aqueous species Pb(H2O)6²⁺, distorted pentagonal pyramidal, singlet | B3LYP-D4/C-PCM with no outer waters | distance from Pb to the nearest coordinated water oxygen: 2.496 Å | longest Pb–OH2 bond length: 2.748 Å